{"compound": "bare Cu(111) versus bare amorphous HfO2", "system": "initial uptake of HfCl4 after the inhibitor (dimethylamino)trimethylsilane (100 Pa; a full layer wherever it stays), precursor pressure of 10 Pa", "method": "transition-state theory on rev-vdW-DF2//r²SCAN+rVV10 (no better than guessing on published processes)", "remark": "this method missed its lab check on sticking probabilities; first steps on ideal surfaces, not a film's selectivity; one patch of a glass that a learned potential made; the limits are for a further step that takes 1 s or no time; this approach missed its lab check on selectivity; uptake on bare HfO2 may be too high", "lower limit of log10 of the uptake rate on Cu(111) over that on bare HfO2 (150 °C)": -8.8, "lower limit of log10 of the uptake rate on Cu(111) over that on bare HfO2 (250 °C)": -10.2, "lower limit of log10 of the uptake rate on Cu(111) over that on bare HfO2 (350 °C)": -11.1, "upper limit of log10 of the uptake rate on Cu(111) over that on bare HfO2 (150 °C)": 0.0, "upper limit of log10 of the uptake rate on Cu(111) over that on bare HfO2 (250 °C)": 0.0, "upper limit of log10 of the uptake rate on Cu(111) over that on bare HfO2 (350 °C)": -0.1}